DFT-r2SCAN run on NiOs2Al3 [Cmmm] finished: shear modulus G = 131 GPa, Young's modulus = 329 GPa
DFT-r2SCAN run on Mn3Co2RhAs3 [Amm2] finished: ΔHf = -0.36 eV/atom
DD-RSH-CAM run on Pr2Zr2O7 pyrochlore (remark: 4f levels left out) finished: calculated bandgap = 6.42 eV
DFT-r2SCAN run on NaBa4B3N6 [Im-3m] finished: static relative permittivity = 16.6
r2SCANh run on NaBa16Cu15O24 [Cm] finished: calculated bandgap = 3.06 eV
the study of doping limits (r2SCAN, against HSE06's band edges) run on GeSeS [I212121] finished: VBM-referenced Fermi energy at the hole-doping limit = 0.16 eV, n-type Fermi-level limit below EC = 0.24 eV, doping limit (lesser of n-type and p-type) = 0.16 eV
DFT-r2SCAN run on Nb2RuB2 [P4/mnc] finished: mass per unit volume = 8.64 g/cm³, energy above the convex hull of competing phases = 33 meV atom⁻¹, cohesion energy = 7.00 eV/atom, total density of states (TDOS) at EF = 0.54 per eV per atom
DFT-r2SCAN run on cubic CaSiO3 perovskite [Pm-3m], (211) face finished: valence band maximum below the vacuum level = 6.70 eV
the RPA on formation and cohesion (on r2SCAN's orbitals) run on Co3InSn2 [P6/mmm] (remark: from ferromagnetic hcp Co, fcc In and white Sn) finished: formation energy from exact exchange plus RPA correlation (EXX+RPA) = -0.02 eV/atom
DFT-HSE06 run on BaGe7P10 [P1] finished: calculated Eg (direct) = 1.55 eV, calculated Eg (with SOC) = 1.33 eV
DFT-r2SCAN run on NaY27B53 [P-6m2], spin-unpolarized finished: mass per unit volume = 4.98 g/cm³, cohesion energy = 6.00 eV/atom, total density of states (TDOS) at EF = 0.297 per eV per atom
DFT-r2SCAN run on Fe5Ni6Ga [Immm], (100) face finished: surface energy = 2.33 J/m²
RPBE run on ScCoGe [Pnma], (101) surface (remark: on (101), O next to Co and Sc, H to Co) finished: RPBE energy of H2O fragments coadsorbed on neighboring sites = -2.49 eV
DFT-r2SCAN run on CaIrZn3 [P4/nmm] finished: mass per unit volume = 7.40 g/cm³, energy above the convex hull of competing phases = 40 meV atom⁻¹, cohesion energy = 3.08 eV/atom, total density of states (TDOS) at EF = 0.42 per eV per atom
r2SCAN+rVV10 run on AgIn2AsSe2 [I-4m2] finished: E_form of the lowest-energy stoichiometric antisite pair = 0.53 eV
the study of adsorption in BEEF-vdW (on RPBE's structures) run on α-MoSi2, (110) face finished: Bayesian error estimate σ for the adsorption energy of hydrogen (BEEF-vdW) = 0.13 eV, BEEF-vdW ensemble standard deviation of the CO adsorption energy = 0.11 eV, BEEF-vdW ensemble uncertainty in the adsorption energy difference between H and CO = 0.13 eV